First-principles data

According to rev-vdW-DF2//r2SCAN+rVV10, the reaction Mg(C5H5)2(g) + H* → MgC5H5* + C5H6(g) (exchange with a surface group; the molecule's C atom bonds to the surface group's H atom, and the rest of the molecule stays on the surface) at a surface N atom on H-covered AlN(000-1) (H on three top atoms in four, 1.00 nm² cell) (remark: not checked against measurements; crowded by its periodic images) has an Ea from an intermediate of 1.34 eV, a saddle-point energy relative to the separated reactants of 0.45 eV and a reverse barrier height with respect to an intermediate of 0.61 eV.
According to r2SCAN+rVV10, restructured pre-fluorinated m-ZrO2(-111) carrying F, after O-to-F exchange of 1.5 O nm⁻² at 2 F per O removed (cell area 1.33 nm²) (remark: a rebuilt layer, which a real surface needn't reach) has an initial mean Bader charge of surface Zr later bonded to 1 added F of 2.73 e, a mean Bader charge of surface Zr bonded to 1 added F, after modification of 2.75 e, a mean bond length before surface modification of the Zr–F and Zr–O backbonds that stay unbroken (surface Zr that binds 1 of the added F atoms) of 2.168 angstrom and an average intact back-bond distance to F and O on the modified surface, for surface Zr coordinated by 1 added F of 2.163 angstrom.
According to rev-vdW-DF2, the decomposition of surface-bound Ru(C2H5)Cl3 to surface-bound Ru(C2H4)Cl3 and hydrogen adatom on Ru(0001) (remark: this method puts whole depositions too far uphill) has a reaction energy for separately adsorbed reactants and products of -0.52 eV.
According to rev-vdW-DF2, the band of the antisymmetric Hf-O stretch of O bonded to three Hf (mixed with the antisymmetric Hf-O stretch of O bonded to two Hf; one mode per cell) at the reacting site after the step O-H* + O-HfCl3* → (O)2HfCl2* + HCl (earlier: HfCl4 binds at O-H and loses Cl as HCl) on hydroxylated monoclinic HfO2(-111) with terminal and bridging OH densities of 2.3 and 2.3 nm⁻² respectively (simulation cell of 1.3 nm²) (remark: not checked against measurements; the product may have lower forms; less sure, as it couples to atoms that were held) has an IR intensity per cell with the field normal to the surface of 13 km/mol.
According to harmonic transition-state theory on RPBE//rev-vdW-DF2, Al(CH3)2Br* → Al(CH3)Br* + CH3* on Al/Sc-terminated Al3Sc(111) has a log10(kf/s⁻¹) at 200 °C of 6.4, a log10(kf/s⁻¹) at 300 °C of 7.4, a log10(kf/s⁻¹) at 400 °C of 8.2, a log10(k_rev/s⁻¹) at 300 °C, per site at unit coverages of 6.9 and a log10 of the reactive uptake coefficient per gas-surface collision at T = 300 °C of -5.3.
According to transition-state theory on r2SCAN+rVV10, the reaction B-O + HCl → B-Cl + H-O of one molecule with one B-O bond in BPSG with an atomic ratio B:P:Si = 3:2:14 (modeled as Si28B6P4O75) (for cleavage of one typical 1.38 Å bond between the B under attack (bound to 3 O) and the departing O (bound to 1 B and 1 P, bond angle 142°)) (remark: not checked against measurements; the glass is a bond-switching model; no tunnelling or back reaction) has a log₁₀ A (pre-exponential factor A in s⁻¹, with zero-point correction, 25 °C) of 12.7, a log10 rate coefficient (s⁻¹, molecule already at the bond, 400 °C) of 0.3, a log10(r/s⁻¹) for the per-bond rate r at 400 °C and an equilibrium gas pressure of 1 bar of -5.7, a log₁₀ A (pre-exponential factor A in s⁻¹, with zero-point correction, 400 °C) of 12.4, a log10 rate coefficient (s⁻¹, molecule already at the bond, 900 °C) of 5.3 and a log10(r/s⁻¹) for the per-bond rate r at 900 °C and an equilibrium gas pressure of 1 bar of -0.9.
According to r2SCAN+rVV10, monoclinic HfO2, space group P21/c, with Ce substituted on 6.25% of the cation sublattice (in-plane cell vectors of the polar phase's (111) plane scaled by +2% biaxial strain, own orientation of lowest energy, one special quasi-random Hf30Ce2O64 cell) (remark: not checked against measurements) has a tr(ε^S)/3 (static, relative) of 19.5, an ε⊥ at constant strain (long axis ≈55°, twofold axis ≈55° to the film normal, normal within the obtuse monoclinic angle) of 20.4, an ε∞ (mean) of 4.86, a lowest eigenvalue of the clamped static dielectric tensor of 16.7, an intermediate principal static dielectric constant at constant strain of 20.4 and a highest principal static k value at fixed strain of 21.4.
At the transition-state theory on rev-vdW-DF2//r2SCAN+rVV10 level, the reaction N-H* + HfCpCl3 → N-Hf(C5H5)Cl2* + HCl (HfCpCl3 = trichloro(cyclopentadienyl)hafnium) on a-Si3N4 with 4.3 NH2/nm² and 4.3 NH/nm² (lateral cell area 1.16 nm², under 10 Pa of gas) (remark: this method missed its lab check on sticking probabilities; its edge-sharing tetrahedra may be unusually reactive; one patch of a glass that a learned potential made; the adsorbed by-product has given its proton to another atom; the slab has a lower form) shows a lg(r_net / s⁻¹) per site, competing pathways excluded, T = 150 °C of 2.1, a lg(r_net / s⁻¹) per site, competing pathways excluded, T = 250 °C of 1.1, a lg(r_net / s⁻¹) per site, competing pathways excluded, T = 350 °C of 0.3 and a lg(r_net / s⁻¹) per site, competing pathways excluded, T = 450 °C of -0.2.